- CsCl-type MgRh: r2SCAN+rVV10, from the Fermi surface average unscreened plasma frequency 7.25 eV
- Zr4CN (space group C2/m, monoclinic): DFT-r2SCAN calculated density 6.43 g/cm3, energy above the convex hull of competing phases 55 meV atom⁻¹, cohesion energy 6.88 eV atom⁻¹, total DOS at the Fermi energy 0.70 per eV per atom